Calculated properties

## molybdenum disulphide, knocked-on sulfur atom, 2H phase, CN = 3 (Mo), 150-atom supercell, T = 0 K, r2SCAN+rVV10 lattice parameters, v₀ ∥ [0.8 -1 0.2 -0.14], 60° from a bond axis, miss distance 1.4 Å to the S atom 2.8 Å ahead, single MD trajectory, 13.1 eV PKA
r²SCAN molecular dynamics results
instantaneous KE of the primary recoil (t = 39.86 fs): 4.52 eV
instantaneous KE of the primary recoil (t = 58.88 fs): 2.30 eV
instantaneous KE of the primary recoil (t = 89.54 fs): 0.45 eV
instantaneous KE of the primary recoil (t = 132.98 fs): 0.99 eV
instantaneous KE of the primary recoil (t = 198.81 fs): 0.23 eV
instantaneous KE of the primary recoil (t = 294.36 fs): 0.11 eV

## aluminum nitride [P6₃mc, No. 186], knocked-on aluminum atom, wz, primary knock-on atom with 4 N neighbours, 192 atoms, T = 0 K, launched along [-0.52 1 -0.48 0.13], 41° off a bond, passing 0.4 Å from the Al atom 3.1 Å downrange, one run at E_PKA = 61.6 eV
r²SCAN molecular dynamics results
instantaneous KE of the primary recoil (t = 405.54 fs): 0.40 eV
instantaneous KE of the primary recoil (t = 609.14 fs): 0.01 eV